HfZrO4 [I41md] by HSEsol -> calculated band gap 5.9 eV
Sc₃AlO₆ [R3̄], on the lattice of AlIn3O6 by LAK -> calculated band gap 4.6 eV
orthorhombic KGdF₄ by PBE+U -> mean atomic volume 15 Å³ per atom
BaSrHf₂O₆ [P4/mmm], -3% biaxial strain in the (001) plane by HSE06@PBE -> calculated band gap 5.4 eV
W₂Se₃S, two-dimensional crystal by PBE -> lattice parameter a 3.285 Å, unit-cell parameter b 5.686 Å, nearest-neighbor distance averaged over all atoms 2.483 Å, z_max − z_min of the atomic positions 3.410 Å
Mg₂ZnO₃ [P3̄m1], -0.8% uniaxial strain along [1-100] by MACE-MPA-0 (machine-learned potential) -> energy difference ΔE with respect to the unstrained lattice 0.474 meV per atom, applied uniaxial stress (σ > 0 for tension) -1.935 GPa
SnSi₄C₅ [R3m] by PBE -> conduction-band effective mass 0.39 m0
beta-quartz GeO₂ [P6₂22] by PBEsol -> conduction-band effective mass 0.42 m0
TaNb₂AsO₁₀ [Pm] by HSE06 -> calculated band gap 1.8 eV
Sr₂SnPbO₆ [Pmm2] by r2SCAN -> calculated band gap 0.4 eV
In2AlSbAs2 [I-4m2], -2% biaxial strain in the (001) plane by r2SCAN -> calculated lowest direct band-gap energy E_dir 0.271 eV
TaTeSe, sheet by HSE06 (remark: doubtful: this k-mesh is coarse for a metal) -> work function 5.2 eV
CoNiCu [I4mm], +1% uniaxial strain along [110], other dimensions held by PBEsol -> total magnetic moment per atom 0.7 Bohr magnetons per atom
L12 PdCo₃ by PBEsol -> E_f 0.1 eV/atom
InGaAl₂N₄ [P4̄m2] by PBE -> volumetric mass density 5.040 g/cm3, nearest-neighbor distance averaged over all atoms 1.956 Å, lattice parameter a 3.244 Å, cell parameter along the c axis 9.223 Å, mean N-site bond distance (CN = 4) 1.994 Å
Cd₂SSe [P3m1], -3% biaxial strain in the (0001) plane by MACE-MPA-0 (machine-learned potential) (remark: without LO-TO splitting) -> highest optical phonon frequency at Γ 252 cm^-1